First-principles data

charge-compensated Al-doped tetragonal Hf0.5Zr0.5O2 (P42/nmc) with Al on 12.5% of cation sites and vacancies on 3.12% of O sites, film constrained in plane to the (111) net of the polar phase, biaxially strained by 0%, own lowest-energy orientation, alloy modeled by one Hf14Zr14Al4O62 SQS by r2SCAN+rVV10 (remark: not checked against measurements; the tetragonal cell is distorted, and is tetragonal only on average) => average high-frequency dielectric constant ε∞ 4.68
indium gallium oxide (amorphous, 1 In per 2 Ga), Ga atom (bonded to 6 O; 2.51 Å from the defect) at interstitial H (charge +1; as a hydroxyl; nearest metals Ga at 2.5 Å, Ga at 2.5 Å, Ga at 2.7 Å, Ga at 3.3 Å and Ga at 3.5 Å) by r2SCAN (remark: such values missed their lab check; a learned potential made the glass) => ⁷¹Ga C_Q 7.8 MHz, EFG asymmetry parameter η 0.17
the reaction NH3* → NH2* + H* on Ru(0001) precovered with 1.3 (EtCp) per nm², 1.59 nm² cell by harmonic transition-state theory on rev-vdW-DF2 (remark: this method missed its lab check on clean surfaces' barriers; any barrier to entering the layer is left out) => log10 of the reactive sticking probability at 300 °C, assuming no blocking by the layer -3.7
amorphous Ga2O3, mean spectrum of 8 random O atoms, quenched structure 4, no defects, broadening of 1 eV, energy axis shifted so the ZnO peak matches experiment by r2SCAN with half a core hole (remark: such values missed their lab check; a learned potential made the glass) => photon energy at which the O K-edge absorption cross section first reaches 0.25 Mb 532.83 eV, centroid energy of the O K-edge absorption spectrum between 528 and 548 eV 539.39 eV, E_peak (O K-edge XAS, peak 1 of 2) 534.8 eV, O K-edge XAS peak position (peak 2 of 2) 541.0 eV
bare RuAl(110), surface Ru atom (bonded to 6 Al and 4 Ru, and to C and O of the adsorbate; level with the adsorbate-free surface's top heavy atom) beside intact adsorbed acetone, coverage 1.00 per nm² by RPBE ΔSCF on r2SCAN+rVV10 geometries (remark: its lab check passed, but had no case like this) => Ru 3d5/2 chemical shift referenced to the substrate's own Ru 3d5/2 line 0.47 eV
Al1 As1 (F-43m), Bi substituting for As at an intrinsic stacking fault (ISF) on (111), net charge 0 e by HSE06 on r2SCAN geometries (remark: not checked against measurements) => ΔE_seg (site adjacent to the fault plane, nearest position, negative = segregation favored) -0.021 eV
interstitial F in a non-crystalline In-Ga-Zn mixed oxide (In:Ga:Zn = 1:2:1 by moles of metal), site-averaged, Fermi level at the conduction band minimum (n-type limit), ½F2 reference by r2SCAN (remark: a learned potential made the glass; not checked against measurements) => defect formation energy, q = -1 -3.24 eV
low-density a-InGaZnO4 (ρ = 4.75 g/cm³), O atom (bonded to 1 In and 2 Ga at 1.86 to 2.14 Å), pristine structure from quench run 4 by r2SCAN with semicore states (remark: such values missed their lab check; a learned potential made the glass) => C_Q(¹⁷O) 5.79 MHz
monoclinic HfO2, O self-interstitial, charge -2, atom: O with 3 Hf at 2.07 to 2.17 Å and 5 O at 2.34 to 2.60 Å, part of the defect by r2SCAN ΔSCF (remark: such values missed their lab check) => O 1s core-level binding energy shift relative to the average over O sites in the perfect crystal -1.52 eV, initial-state component of the O 1s XPS chemical shift, referenced to the mean of all oxygen sites in the defect-free crystal -1.35 eV, core-hole screening component of the O 1s XPS chemical shift with respect to the mean over oxygen sites in the defect-free crystal -0.17 eV
4H-SiC, substitutional Y impurity at the Si site, Wyckoff 2a site, 4-fold coordinated by C, mean neighbour distance 1.88 Å by G₀W₀@r2SCAN + r2SCAN relaxation energies (remark: less sure for a partly filled d or f shell; the host's gap may be too narrow; not converged with the cell's size; not checked against measurements) => (0/-) charge transition level above the VBM 0.95 eV
Si22C22O33H66 supercell representing low-k OSG (SiCOH) with one terminal methyl per Si, reaction Si-O + H2 → Si-H + H-O of one molecule with one Si-O bond, lowest obtained in a survey of bonds of the same type by r2SCAN on r2SCAN+rVV10 geometries (remark: barely checked against measurements; the glass is a bond-switching model; probably about 0.2 eV too low, to judge by coupled cluster on molecules) => ETS (vs. free gas + empty glass) 2.53 eV
CHOH(ads) → COH(ads) + H(ads) on Si-terminated tetragonal WSi2(112) by harmonic transition-state theory on RPBE//rev-vdW-DF2 => log₁₀(k_−1/s⁻¹), reverse step, per site with θ = 1 for each reacting adsorbate, T = 300 °C 3.2
pristine copper (111) substrate, Cl atom (bonded to Mo, and to 2 Cu of the surface; one of 2 alike) of intact adsorbed MoOCl4, 1.14 nm⁻² coverage by r2SCAN+rVV10 (remark: at best metastable, as a reacted form is lower) => r(Cl-Mo) 2.44 Å, shortest Cl–Cu bond length to the surface 2.44 Å, Cl-Cu bond length to surface (max) 2.56 Å, height h above the top non-H atom of the adsorbate-free slab 2.2 Å
near-interface Ga_Al in an a-Al2O3/a-InGaZnO4 stack, 5.1 Å into the amorphous Al2O3 from interface 1, at a site bonded to 5 O, Fermi level at the VBM of amorphous InGaZnO4, against α-Ga and fcc Al by r2SCAN (remark: one site in one model; not checked against measurements) => formation energy (q = 0) 3.22 eV
WOCl⁻ + O dissociation channel of electron attachment to an isolated WO2Cl molecule by r2SCAN-D4//ωB97X-D3(BJ) (remark: not checked against measurements; a ground state's spin is unsure) => 0 K thermochemical threshold energy 5.83 eV
CH3N(CH2)CH3 adsorbate on the Al/Ir-terminated IrAl(110) facet by r2SCAN+rVV10//rev-vdW-DF2 (remark: the same calculation in rev-vdW-DF2 missed its lab check) => formation energy w.r.t. CH4(g) + NH3(g) + H2(g) 2.06 eV
amorphous In-Ga-Zn oxide (In:Ga:Zn = 4:2:3), Ga atom (bonded to 4 O; 2.98 Å from the defect) at interstitial H (charge -1; as a hydroxyl; nearest metals Ga at 2.4 Å, Zn at 2.6 Å, Zn at 2.8 Å, In at 2.9 Å and Ga at 3.0 Å) by HSE06 on r2SCAN geometries (remark: such values missed their lab check; a learned potential made the glass; metals trap two of the electrons, and in HSE06 such forms are almost never as stable as charge +1) => ⁷¹Ga C_Q -9.4 MHz
perovskite cell of 4 SrTiO3 units with 1 of its strontium atoms replaced by barium, (111) film at -2% biaxial strain, space group Pm, pseudocubic axes a ≤ b ≤ c by LDA (remark: the same calculation in r2SCAN+rVV10 missed its lab check; functionals disagree on how polar it is; for one orientation of the dopants; the cell is polar, so this may be a frozen ferroelectric's response; r2SCAN+rVV10 missed a lab check of how strain shifts anatase's soft mode; omits the quantum motion that keeps real SrTiO3 non-polar) => polar soft-mode frequency ωSM along a 77 cm^-1, b-axis soft-mode frequency 77 cm^-1, frequency of the soft mode polarized along c 77 cm^-1, Δε_soft/ε_ion along a 0.53, relative weight of the soft mode in the phonon part of the permittivity (E ∥ b) 0.37, c-axis soft-mode contribution normalized to the c-axis ionic dielectric constant 0.37
the gas-phase dissociation GaCl(NMe2)2⁺ → Ga(NMe2)2 + Cl⁺ by ωB97M-V//ωB97X-D3(BJ) (remark: not checked against measurements) => dissociation energy at 0 K 9.75 eV
p(2×2) asymmetric-dimer reconstruction of clean Si(100), C atom (in CH3; bonded to 3 H, and to Si of the surface) of reacted AlMe2(OiPr) (split into C4H10AlO (on Si) and CH3 (on Si)), 0.85 nm⁻² coverage by r2SCAN ΔSCF on r2SCAN+rVV10 geometries (remark: its lab check passed, but had no case like this; other products may be lower) => carbon 1s ionisation energy referred to the adsorbate-free surface's vacuum level after calibration against a single measured line 289.04 eV
indium zinc oxide (amorphous, 1 In per 2 Zn), O atom (bonded to 1 In and 3 Zn at 1.94 to 2.31 Å), pristine structure from quench run 1 by LAK on r2SCAN geometries (remark: such values missed their lab check; a learned potential made the glass; the sign means little, as η is near 1) => C_Q(¹⁷O) 1.89 MHz
Si impurity at the bcc Mo Σ7 (321)[-111] symmetric tilt GB, 0.93 nm² per solute atom by RPBE (remark: the same calculation in r2SCAN missed its lab check) => minimum segregation energy over all sites, relative to a substitutional site in bulk Mo (negative if bound) -0.91 eV
the gas-phase ion-pair formation e⁻ + Ga(NMe2)2 → Ga(NMe2)⁺ + NMe2⁻ + e⁻ by B2GP-PLYP-D3(BJ)//ωB97X-D3(BJ) (remark: not checked against measurements) => 0 K thermochemical threshold energy 8.04 eV
cubic GaAs, substitutional Li impurity at the Ga site, charge -2, atom: Ga with 4 As at 2.40 to 2.48 Å, 4.0 Å from the defect by r2SCAN => net Bader charge on Ga in the ground state 0.66 e, Ga Bader charge variation ΔQ with respect to the perfect lattice -0.01 e
a shorted capacitor of wurtzite GaN (0001) between Mo-ended MoN(0001) electrodes, 8 cation planes thick, NiAs-type MoN strained to fit the film, single domain by LDA on r2SCAN+rVV10 geometries (remark: the same calculation in r2SCAN+rVV10 missed its lab check; an interface reacted; carriers spilled into the film in r2SCAN+rVV10, so barriers and fields reflect a pinned band edge, not the interface; includes any change in the interface's bonding) => ΔφBn on switching P from pointing toward the electrode to pointing away from it -0.52 eV
L21 ScCu2Ga, r2SCAN lattice parameters and atomic positions by r2SCAN + SOC + Boltzmann transport with a constant mean free path (remark: not checked against measurements) => orbital MR (B ⊥ I, Bλ = 100 T nm, three-axis average) 0.75 %, orbital MR (B ⊥ I, Bλ = 1000 T nm, three-axis average) 40 %, longitudinal orbital MR ratio [ρ(B) − ρ(0)]/ρ(0) at Bℓ = 100 T nm, three-axis mean 0.25 %, longitudinal orbital MR ratio [ρ(B) − ρ(0)]/ρ(0) at Bℓ = 1000 T nm, three-axis mean 5.1 %
alpha-quartz SiO2, complex formed by a substitutional B impurity at the Si site and a substitutional Mg impurity at the Si site, charge -1, C1 symmetry, local vibrational mode: the 3rd highest of 4, in a phonon gap by HSE06 at r2SCAN's lattice (remark: its lab check passed, but had no case like this) => wave number within the harmonic approximation 936 cm^-1
solution-phase equilibrium [NiF(H2O)5]⁺ ⇄ [NiF(OH)(H2O)4] + H⁺ (solvent: water) by ωB97M-V/SMD//B3LYP-D4 with 12 explicit outer waters (remark: this method missed its lab check; the method's mean absolute error on like measurements is 1.6 log units) => pKa (25 °C) 12.1, ΔG°_rxn(25 °C) 69.2 kJ/mol
reaction AlH2(dmap)* → AlH(dmap)* + H* on Al/Ni-terminated NiAl(110), dmap: 1-dimethylamino-2-propoxide by r2SCAN+rVV10//rev-vdW-DF2 (remark: this method puts whole depositions too far uphill) => surface reaction energy ΔE, each adsorbate in its own cell -0.28 eV
the Al vacancy on Al/Rh-terminated CsCl-type RhAl(211), ideal cut by r2SCAN + transition-state theory with r2SCAN vibrations (remark: this method missed its lab check on pure metals' adatoms; this ideal face wouldn't be stable in equilibrium) => log10[Dd (cm²/s)] along [01-1] at T = 300 °C -16.4, log10(δD_s / cm³ s⁻¹) at 100 °C along [01-1], stoichiometric crystal -48.1, log10(δD_s / cm³ s⁻¹) at 300 °C along [01-1], stoichiometric crystal -34.5, log10(δD_s / cm³ s⁻¹) at 400 °C along [01-1], stoichiometric crystal -30.8
Co2 Ni1 S4 (Fd-3m), r2SCAN lattice parameters and atomic positions by PBEsol + Boltzmann transport with a constant relaxation time (remark: the same calculation in r2SCAN missed its lab check on Hall coefficients for a constant mean free path) => weak-field ordinary Hall coefficient at 295 K -0.977 ×10⁻¹⁰ m³/C
gas-phase dissociation Mo(EtCp)2 → Mo(EtCp) + EtCp by PBE0-D3(BJ)//ωB97X-D3(BJ) (remark: not checked against measurements) => BDE at 0 K 5.39 eV